{"formula": "La2ScRh3 intermetallic", "sg": "Immm", "xc": "r²SCAN", "mean atomic volume [Å³/atom]": 21.4}
{"formula": "gallium telluride (Ga5Te8)", "sg": "P-42m", "xc": "r²SCAN", "mean atomic volume [Å³/atom]": 33.1}
{"formula": "HfZrSb", "sg": "I4/mmm", "xc": "r²SCAN", "mean atomic volume [Å³/atom]": 22.3}
{"formula": "potassium aluminum molybdenum oxide (KAlMo2O8)", "sg": "P-3m1", "xc": "PBE0", "mean atomic volume [Å³/atom]": 16.1}
{"formula": "Na3PO4", "sg": "R3c", "xc": "r²SCAN", "mean atomic volume [Å³/atom]": 12.2}
{"formula": "lutetium hafnium nitride (Lu3HfN4)", "sg": "Pm-3m", "xc": "GGA-PBE", "mean atomic volume [Å³/atom]": 12.9}
{"formula": "MgPt2", "sg": "Pnma", "xc": "r²SCAN", "mean atomic volume [Å³/atom]": 15.4}
{"formula": "cesium aluminum tungsten oxide (CsAlW2O8)", "sg": "P-3m1", "xc": "r²SCAN", "mean atomic volume [Å³/atom]": 18.3}
{"formula": "cesium gadolinium oxide (CsGdO2)", "sg": "P63/mmc", "xc": "r²SCAN", "mean atomic volume [Å³/atom]": 19.1}
{"formula": "lanthanum indium chloride (La3InCl3)", "sg": "Pm-3m", "xc": "r2SCAN+rVV10", "mean atomic volume [Å³/atom]": 32.3}
{"formula": "YPt2Si2", "sg": "P4/nmm", "xc": "r²SCAN", "mean atomic volume [Å³/atom]": 17.1}
{"formula": "La2C2O", "sg": "P4/nmm", "xc": "r2SCAN+rVV10", "mean atomic volume [Å³/atom]": 17.4}
{"formula": "lanthanum iridium germanide (LaIrGe)", "sg": "P4/nmm", "xc": "r²SCAN", "mean atomic volume [Å³/atom]": 22.2}
{"formula": "zirconium titanium nitride (Zr2Ti5N8)", "sg": "P-1", "xc": "r²SCAN", "mean atomic volume [Å³/atom]": 10.7}
{"formula": "mercury beryllium oxide (HgBeO2)", "sg": "P42/mmc", "xc": "r2SCAN+rVV10", "mean atomic volume [Å³/atom]": 21.8}
{"formula": "rhombohedral CsGeCl3", "sg": "R3m", "xc": "r2SCAN+rVV10", "mean atomic volume [Å³/atom]": 30.8}
{"formula": "RhSiAs", "sg": "P21/c", "xc": "r²SCAN", "mean atomic volume [Å³/atom]": 16.1}
{"formula": "IrPd2Zn3 intermetallic", "sg": "Cmmm", "xc": "BEEF-vdW", "mean atomic volume [Å³/atom]": 14.5}
{"formula": "tantalum rhenium silicide (TaReSi3)", "sg": "P4/nmm", "xc": "r²SCAN", "mean atomic volume [Å³/atom]": 13.9}
{"formula": "Zr3Si4Te2", "sg": "I4/mmm", "xc": "r²SCAN", "mean atomic volume [Å³/atom]": 21.6}
{"formula": "lanthanum magnesium tin antimonide (LaMgSnSb)", "sg": "P4/nmm", "xc": "r2SCAN+rVV10", "mean atomic volume [Å³/atom]": 27.7}
{"formula": "silver tantalum sulfide (Ag3TaS4)", "sg": "P-43m", "xc": "r2SCAN+rVV10", "mean atomic volume [Å³/atom]": 27.2}
{"formula": "AgCuAl2Te4", "sg": "I-4", "xc": "HSE06+D3", "mean atomic volume [Å³/atom]": 27.7}
{"formula": "neodymium europium nickel arsenide (NdEuNi3As4)", "sg": "P4mm", "xc": "r²SCAN", "mean atomic volume [Å³/atom]": 17.9}